| Formula | Space group | Case | Functional | Remark | Result |
|---|---|---|---|---|---|
| Nb2VN3 | C2/m | ε_biax = +1% in the (001) plane | DFT-r2SCAN | - | density of states within about 0.4 eV of the Fermi energy 0.262 states/eV per atom; strain energy Es 3.833 meV atom⁻¹; mean in-plane stress (negative in compression) 6.383 GPa |
| Co4Pt2TiNiAl8 | Imm2 | ε_biax = +3% in the (001) plane | optB88-vdW | - | density of states within about 0.4 eV of the Fermi energy 0.550 states/eV per atom |
| L10 NiPt | - | ISPIN = 1 | DFT-PBEsol | doubtful | density of states within about 0.4 eV of the Fermi energy 1.725 states/eV per atom |
| RuPtIr4Si6 | I-42m | lattice parameters set to RuPtNi4Si6 values | DFT-PBEsol | - | density of states within about 0.4 eV of the Fermi energy 0.480 states/eV per atom |
| Ta3CN2 | Imm2 | +1.12% shear deformation between [001] and [100] | DFT-PBEsol | - | density of states within about 0.4 eV of the Fermi energy 0.229 states/eV per atom; strain energy Es 0.792 meV atom⁻¹; stress in shear 1.987 GPa |
| KEuPd5Zn5 | Cmm2 | - | revPBE+U | doubtful | density of states within about 0.4 eV of the Fermi energy 0.375 states/eV per atom; spin polarization near the Fermi level 2.04 % |
| CrNbS2O10 | P4 | - | DFT-PBE | doubtful | density of states within about 0.4 eV of the Fermi energy 0.267 states/eV per atom; spin polarization near the Fermi level 47.08 % |
| SnCdSSe | P4/mmm | - | DFT (LDA) | - | density of states within about 0.4 eV of the Fermi energy 0.169 states/eV per atom; largest normal-mode wavenumber at the simulation cell's Brillouin-zone center 237.3 1/cm |
| Ta3Ru2Rh2Co5 | Pmm2 | -1.5% biaxial strain in the (001) plane | r²SCAN+rVV10 | - | density of states within about 0.4 eV of the Fermi energy 0.844 states/eV per atom |
| C14 Laves phase NbFe2 | P63/mmc | - | DFT-PBE | doubtful | density of states within about 0.4 eV of the Fermi energy 1.266 states/eV per atom; spin polarization near the Fermi level 2.01 %; maximum site-projected spin moment 1.180 μ_B |
| Mn4InAlB4 | Cmmm | AFM, alternating (100) planes | DFT-PBEsol | - | density of states within about 0.4 eV of the Fermi energy 0.707 states/eV per atom; maximum site-projected spin moment 0.000 μ_B; energy referenced to the solution from a ferromagnetic initial guess 0.71 meV per Mn atom |
| Nb3MoSe8 | Pmm2 | +3% biaxial strain in the (010) plane | DFT-r2SCAN | doubtful: the k-mesh, or the interpolation on it, may be too coarse | density of states within about 0.4 eV of the Fermi energy 0.601 states/eV per atom |
| cubic Mo4GaSe8 | - | ε_biax = +1.2% in the (110) plane | DFT-PBEsol | doubtful | density of states within about 0.4 eV of the Fermi energy 0.352 states/eV per atom; spin polarization near the Fermi level -20.91 % |
| MoFeCo2P2 | P-62m | +2% [0001] uniaxial strain | DFT-PBE | - | density of states within about 0.4 eV of the Fermi energy 0.750 states/eV per atom; spin polarization near the Fermi level -17.54 %; maximum site-projected spin moment 1.835 μ_B; strain energy Es 3.795 meV atom⁻¹; applied uniaxial stress (σ > 0 for tension) 5.161 GPa |
| delta3-molybdenum mononitride | - | ε_biax = +0.8% in the (0001) plane | optB86b-vdW | - | density of states within about 0.4 eV of the Fermi energy 0.383 states/eV per atom |
| RuPtCu2Al8 | C2 | ε_biax = +0.5% in the (001) plane | DFT-PBEsol | - | density of states within about 0.4 eV of the Fermi energy 0.452 states/eV per atom |
| PbGeSi | P3m1 | - | RPBE | - | density of states within about 0.4 eV of the Fermi energy 0.208 states/eV per atom |
| Hf5ZrN6 | P-62m | uniaxial strain ∥ [0001]: +2.25%, transverse dimensions constant | DFT-PBEsol | - | density of states within about 0.4 eV of the Fermi energy 0.290 states/eV per atom |
| Si3C2Ge | P3m1 | at 1.5 gigapascals | rev-vdW-DF2 | - | density of states within about 0.4 eV of the Fermi energy 0.240 states/eV per atom |
| VW2N3 | R32 | R32 order with 67% unlike pairs | RPBE | - | density of states within about 0.4 eV of the Fermi energy 0.495 states/eV per atom |
| Na2OsSe4 | P-62m | - | AM05 | - | density of states within about 0.4 eV of the Fermi energy 0.651 states/eV per atom |
| WMoPt3Al7 | P312 | - | vdW-DF | - | density of states within about 0.4 eV of the Fermi energy 0.430 states/eV per atom |
| Co3Ni2Si10 | C2/m | +1% [001] uniaxial strain | DFT-PBE | - | density of states within about 0.4 eV of the Fermi energy 0.235 states/eV per atom; strain energy Es 1.092 meV atom⁻¹; applied uniaxial stress (σ > 0 for tension) 2.478 GPa |
| dipalladium silicide | Pnnm | at 10 gigapascals | DFT-PBEsol | doubtful: it relaxed to a cell whose proportions differ from the given one's by over 8% | density of states within about 0.4 eV of the Fermi energy 0.420 states/eV per atom |